Calculated properties

formula & space group & system & method & remark & result & observed \\
\hline
Sn$_{3}$Si$_{3}$C$_{4}$Ge$_{2}$ & Cm & neutral Ge-on-Sn antisite defect (next to 4 C), relative to the pure elements, supercell of 36 atoms & DFT (PBEsol) & - & formation energy 0.6 eV & - \\
In$_{3}$PAsSb & P$\bar{4}$m2 & Mg on the In site (next to 2 As and 2 P), 1/12 substitution & r2SCAN meta-GGA & - & lattice constant a 4.342 Å; lattice constant c 18.75 Å; mean distance from the doped site to its 4 nearest neighbours 2.597 Å; change in volume per atom -0.606 % & - \\
Mg$_{3}$Zr & P4/mmm & neutral Kr interstitial, 48-atom supercell & rSCAN & - & density of states within about 0.4 eV of the Fermi level 0.539 states/eV per atom & - \\
CaIrIn$_{4}$ & Pmma & (001) face, 22.3 Å thick film & HSEsol & - & work function 3.5 eV & - \\
LaRu$_{2}$SiAs & I4mm & (100) face, 6.3 Å thick film & PET-OMAD-S (machine-learned potential) & - & surface energy 1.8 J/m2 & - \\
Heusler FeCo$_{2}$Ge & Fm$\bar{3}$m & Ru on the Ge site, 1/8 substitution & r2SCAN meta-GGA & - & density of states within about 0.4 eV of the Fermi level 0.324 states/eV per atom; spin polarisation near the Fermi level -4.54 %; net spin moment of the cell 51.86 μB; largest spin moment on one atom 3.181 μB & - \\
ScAgZn$_{2}$ & Fm$\bar{3}$m & (110) face, 4.5 Å thick film & HSE12s & - & calculated band gap 0.0 eV & - \\
AuCu$_{7}$Sn$_{8}$ & P2/m & neutral vacancy on the Cu sublattice (site 2 of 5), 32-atom supercell & AM05 & - & density of states within about 0.4 eV of the Fermi level 0.346 states/eV per atom & - \\
Pt$_{2}$Co$_{2}$SiGe & P4mm & Ni on the Co site, x_Ni = 25% & r2SCAN meta-GGA & - & lattice constant a 3.596 Å; lattice constant c 6.051 Å; mean distance from the doped site to its 12 nearest neighbours 2.567 Å; change in volume per atom -0.972 % & - \\
Mg$_{6}$ZnGa & C2/m & - & vdW-DF-cx & - & density of states within about 0.4 eV of the Fermi level 0.393 states/eV per atom & - \\
SrYPt$_{2}$P$_{2}$ & P$\bar{3}$m1 & As on the P site, 1/8 substitution & r2SCAN meta-GGA & - & density of states within about 0.4 eV of the Fermi level 0.293 states/eV per atom & - \\
Fe$_{5}$W$_{3}$B$_{8}$ & C2 & - & OFR2 & doubtful: it includes the strain energy of another functional's geometry & energy of mixing from WB and FeB in the I41/amd structure 64.70 meV/atom & - \\
SrS$_{2}$O & Aea2 & - & HSE06 hybrid DFT & - & calculated band gap 2.5 eV & - \\
CoPt$_{5}$ & P$\bar{6}$2m & (10$\bar{1}$0) face, 4.1 Å thick film & WC & - & work function 5.2 eV & - \\
ZrMoS$_{2}$Te$_{2}$ & Cm & Ta on the Zr site, x_Ta = 25% & rVV10 & - & density of states within about 0.4 eV of the Fermi level 0.656 states/eV per atom & - \\
Cs2Ag2HfSe4 & C222 & Sc substituting for Hf, 1 in 4 & DFT (PBEsol) & - & substitution energy 0.6 eV & - \\
Hf2MoRu & P4/mmm & - & r2SCAN meta-GGA & - & lattice constant a 3.249 Å; lattice constant c 6.618 Å; density 13.16 g/cm³; mean distance to the nearest neighbour 2.821 Å; shortest distance between two atoms 2.811 Å & - \\
NbMo$_{2}$RuN$_{4}$ & P3m1 & neutral vacancy on the Nb sublattice, 32-atom supercell & optB88-vdW & - & density of states within about 0.4 eV of the Fermi level 0.547 states/eV per atom & - \\
InSe$_{2}$ & - & neutral vacancy on the Se sublattice (next to 3 In) in a sheet, 24-atom supercell & HSE06 hybrid DFT & doubtful & ionization potential 6.4 eV & - \\
HfZr$_{5}$Ru$_{4}$ & P4/mmm & - & HSE06 hybrid DFT & - & density of states within about 0.4 eV of the Fermi level 0.409 states/eV per atom & - \\
Mg$_{5}$Zn & R32 & - & HSE06 hybrid DFT & doubtful: it includes the strain energy of another functional's geometry & formation energy 0.0 eV/atom & - \\
Sn2SiGe3 & I-4m2 & - & DFT (PBEsol) & - & density of states within about 0.4 eV of the Fermi level 0.073 states/eV per atom & - \\
La2Pd4GaAl3 & C222 & - & HSE06 hybrid DFT & - & density of states within about 0.4 eV of the Fermi level 0.525 states/eV per atom & - \\
MgSn$_{5}$ & P$\bar{6}$2m & (10$\bar{1}$0) face, 9.8 Å thick film & DFT (PBEsol) & - & surface energy 0.4 J/m2 & - \\
LaScSe2 & R-3m & (11-20) surface, 15.9 Å film & PET-MAD-S 1.6 (machine-learned potential) & - & surface energy 1.0 J/m2 & - \\
gallium(III) sulfide (Ga$_{2}$S$_{3}$) & Cm & (010) face, 5.5 Å thick film & r2SCAN meta-GGA & - & ionization potential 5.8 eV & - \\
In$_{3}$Ga$_{3}$SSe$_{5}$ & - & 2D sheet & DFT-LDA & - & electron affinity 4.5 eV & - \\
1T-PtSe2 & P-3m1 & Li substituting for Pt, 1 in 9 & r²SCAN+rVV10 & - & lattice constant a 3.748 Å; lattice constant c 5.005 Å; mean distance from the doped site to its 6 nearest neighbours 2.608 Å; change in volume per atom -4.260 % & - \\
Ga$_{5}$PNAs$_{2}$Sb & Cm & - & r2SCAN meta-GGA & - & formation energy -0.3 eV/atom & - \\
YPdGe$_{2}$ & Cmcm & - & HSE06 hybrid DFT & doubtful: it includes the strain energy of another functional's geometry & formation energy -0.8 eV/atom & - \\
LaHfAs$_{2}$ & R$\bar{3}$m & (11$\bar{2}$0) face, 10.0 Å thick film & sX-LDA & doubtful: it includes the strain energy of another functional's geometry & surface energy 1.4 J/m2 & - \\
Sr2Nb2O7 & C2/m & neutral Nb vacancy, 33-atom cell & HSE06 hybrid DFT & - & calculated widest gap near the Fermi level 2.715 eV; calculated gap between filled and empty levels 2.715 eV; net spin moment of the cell 3 μB; largest spin moment on one atom 0.843 μB & undoped Sr2Nb2O7 (layered perovskite, Cmc21): band gap 3.9 eV \\